{"compound": "Cs3F2Br", "space_group": "P-3m1", "system": "-4.5% isotropic strain within the (10-10) plane", "method": "SOGGA11", "calculated band gap [eV]": 5.84}
{"compound": "RbTaO3 (rubidium tantalate)", "space_group": "Pm-3m", "method": "HSE", "calculated band gap [eV]": 3.41}
{"compound": "CaTeF6", "space_group": "C2/m", "method": "DD-RSH-CAM", "calculated band gap [eV]": 8.71}
{"compound": "Hf2TiAl", "space_group": "P4/mmm", "method": "HSE", "calculated band gap [eV]": 0.00}